Computed values

rippite (KNbSi2O7) by r²SCAN -> ordinary index of refraction no (E ⊥ c) 1.731, index of refraction for c-polarized light 1.739
RbLiCrO4 in No. 159 by r²SCAN -> ordinary index of refraction no (E ⊥ c) 1.637, index of refraction for c-polarized light 1.647
DyAl3Cl12 in No. 151 by r²SCAN -> ordinary index of refraction no (E ⊥ c) 1.584, index of refraction for c-polarized light 1.567
SrMg2Ga2N4 in No. 8 by r²SCAN -> n for E ∥ (θ = 7° from z, φ = 180° from x) 2.318, refractive index for polarisation parallel to the b-axis 2.338, n for E ∥ (θ = 83° from z, φ = 0° from x) 2.360
ordered Hf0.75Zr0.25O2 in No. 121 by r²SCAN -> ordinary index of refraction no (E ⊥ c) 2.232, index of refraction for c-polarized light 2.117
CuAlCl4 in Pna21 by r²SCAN -> na 1.746, refractive index for polarisation parallel to the b-axis 1.711, index of refraction for c-polarized light 1.747
BiGeSbO6 in No. 149 by r²SCAN -> ordinary index of refraction no (E ⊥ c) 2.153, index of refraction for c-polarized light 2.152
kurgantaite (SrCaB5O9Cl·H2O) by r²SCAN -> n for E ∥ (θ = 46° from z, φ = −115° from x) 1.651, n for E ∥ (θ = 45° from z, φ = 77° from x) 1.654, n for E ∥ (θ = 84° from z, φ = −19° from x) 1.682
BaCaMgAsP in No. 36 by r2SCAN and r2SCAN+rVV10 -> na 2.783, refractive index for polarisation parallel to the b-axis 2.801, index of refraction for c-polarized light 2.783
Nb3Sb3O13 in No. 8 by r²SCAN -> n for E ∥ (θ = 60° from z, φ = 180° from x) 2.047, n for E ∥ (θ = 30° from z, φ = 0° from x) 2.094, refractive index for polarisation parallel to the b-axis 2.257
La3PdGa5O14 in No. 150 by r²SCAN -> ordinary index of refraction no (E ⊥ c) 2.040, index of refraction for c-polarized light 2.104
GaTiTaO6 in P42nm by r²SCAN -> ordinary index of refraction no (E ⊥ c) 2.290, index of refraction for c-polarized light 2.439
CaAg2GeS4 in No. 23 by r²SCAN -> na 2.610, refractive index for polarisation parallel to the b-axis 2.342, index of refraction for c-polarized light 2.553
Nb3SBr7 in No. 156 by r2SCAN and r2SCAN+rVV10 -> ordinary index of refraction no (E ⊥ c) 2.639, index of refraction for c-polarized light 2.216
copper tungsten selenide in No. 121 by r2SCAN and r2SCAN+rVV10 -> ordinary index of refraction no (E ⊥ c) 2.819, index of refraction for c-polarized light 2.446
ordered ZnTe0.2Se0.8 in No. 160 by r²SCAN -> ordinary index of refraction no (E ⊥ c) 2.604, index of refraction for c-polarized light 2.596